First-principles data

At the r²SCAN level, rhombohedral Ir<sub>3</sub>Sn<sub>2</sub>Zr<sub>2</sub> (R3m, rhombohedral) shows a magnetization M of 0.14 μB/atom.
According to r²SCAN, monoclinic CuO<sub>6</sub>PtSr<sub>2</sub> (P2<sub>1</sub>/c, monoclinic) has a magnetization M of 0.30 μB/atom.